VWRhNi in Pmmm by HSE12 -> aggregate shear-wave velocity VS 3.209 km s⁻¹, ΘD (elastic) 454.4 K
tetragonal MgCd2Sn in P4/mmm by DFT-LDA (remark: doubtful) -> average electron speed at the Fermi level 11.31 10⁵ m/s
monoclinic CsRb2Ir3S6 in Cm by WC (remark: doubtful: it includes the strain energy of another functional's geometry) -> ΔH_mix relative to CsIrS2 (R3m) and RbIrS2 (R3m) 3.392 meV per atom
hexagonal SrPdAg4 in P-6m2, -2% biaxial strain in the (10-10) plane by DFT (PBEsol) -> lowest optical phonon frequency at Γ (imaginary shown as negative) 55.85 cm^-1
cubic LiZrIrNi in F-43m by r2SCAN meta-GGA -> crystal density 9.845 g/cm3, mean nearest-neighbour distance 2.674 Å, cell length a 6.175 Å, ⟨d⟩ from the Li site to its 8 NNs 2.674 Å
orthorhombic Mo5Al in Cmmm by PET-MAD-S 1.6 (machine-learned potential) -> formation enthalpy -0.1 eV/atom
NbAu2 in P6/mmm, at 4 GPa by HSE06 hybrid DFT -> calculated band-gap energy 0.0 eV
monoclinic SrCa4CdSe6 in C2/m by DFT (PBEsol) -> formation enthalpy -1.8 eV/atom
monoclinic Hf2SSeTe2 in Pm by BEEF-vdW -> atomic volume 29 Å³ per atom
orthorhombic MoAl2Cu in Pmmm by PET-OMat-S (machine-learned potential) -> lowest optical phonon frequency at Γ (imaginary shown as negative) 99.94 cm^-1
tetragonal BeTe in P4_2/mnm by r2SCAN meta-GGA -> direction-averaged optical dielectric constant 6.526, long-wavelength index of refraction (isotropic average) 2.554, birefringence Δn (ne − no) -0.050; vs experiment: BeTe (F-43m): refractive index = 2.65 (at 589 nm); BeTe (zinc blende, F-43m): electronic permittivity = 7 (298 K, infrared reflection)
TiW in Cmm2 by HSE06 hybrid DFT -> mean density of states in a window of roughly ±0.2 eV centred on EF 0.916 states/eV per atom
trigonal Cr2WRh9 in P-3m1 by HSE06 hybrid DFT (remark: doubtful) -> formation enthalpy -0.2 eV/atom
Ga4Al3PAs6 in R3m by HSE06 hybrid DFT -> calculated Eg^dir 1.801 eV
ScGe2NbO8 in I-4m2, on the lattice of YGe2NbO8 by mBJ -> calculated band-gap energy 3.8 eV
trigonal TiSn2O6 in P-31m, on the lattice of ZrSn2O6 by HSE06 hybrid DFT -> calculated Eg^dir 3.791 eV
tetragonal NbVO5 in P4/nmm, at 6 GPa by HSE06 hybrid DFT -> calculated band-gap energy 3.2 eV
PdO2F in C2221, on the lattice of NiO2F by r2SCAN meta-GGA (remark: without LO-TO splitting) -> highest-frequency Γ mode without LO–TO splitting 1059 cm^-1
cubic RbTaF3 in Pm-3m, -2.25% biaxial strain in the (001) plane by HSE06 hybrid DFT (remark: doubtful) -> energy relative to the unstrained structure 2.449 meV per atom
LiRuF6 in P312, +3% biaxial strain in the (11-20) plane by vdW-DF-C09 -> net magnetic moment μ 0.4 μB/atom
tetragonal TaMo7 in I4/mmm by EAM (force field) -> bulk modulus B0 259 GPa
orthorhombic HfZrO4 in Pmn2_1, +1.5% uniaxial strain along [100] by DFT (PBEsol) -> lowest optical phonon frequency at Γ (imaginary shown as negative) 85.30 cm^-1, direction-averaged optical dielectric constant 6.027, long-wavelength index of refraction (isotropic average) 2.455
tetragonal Y3Sc2GaN6 in P4/mmm by PET-MAD-S 1.6 (machine-learned potential) -> formation enthalpy -1.6 eV/atom
monoclinic Fr2Tl2IBr3 in Pm by r2SCAN meta-GGA -> direction-averaged optical dielectric constant 3.353, long-wavelength index of refraction (isotropic average) 1.831
monoclinic Rb2AgTlI4 in P2/m by HSE06 hybrid DFT -> calculated band-gap energy 3.7 eV
cubic BaSrAgBi in F-43m, +4.5% biaxial strain in the (111) plane by r2SCAN meta-GGA -> energy relative to the unstrained structure 23.12 meV per atom, avg. in-plane stress (+ = tension) 2.216 GPa
hexagonal YRh2Zn3 in P6/mmm by DFT (PBEsol) -> lowest optical phonon frequency at Γ (imaginary shown as negative) 85.70 cm^-1, ρph(300 K) in the ab plane 22.08 μΩ cm, phonon contribution to the c-axis resistivity at 300 K 12.12 μΩ cm, total EPC strength λ 0.331, average distance an electron travels between collisions at 300 K 8.005 nm
tetragonal BeCdGeTe4 in I-4 by WC -> atomic volume 29 Å³ per atom
tetragonal CsBe4P3 in P4/mmm by DFT (PBEsol) -> directionally averaged hole effective mass (harmonic mean) 0.290 m_0, GH 44.25 GPa, VRH Young's modulus 105.3 GPa, second-order elastic constant C11 153.8 GPa, second-order elastic constant C12 8.85 GPa
monoclinic Cs3RbAuI2Cl in Pm by DFT-LDA -> calculated Eg^dir 3.290 eV
tetragonal Mg2ScNi3 in P4/mmm by DFT-LDA -> mean density of states in a window of roughly ±0.2 eV centred on EF 0.582 states/eV per atom
Sr2AuSb in Fm-3m by DFT (PBEsol) -> atomic volume 29 Å³ per atom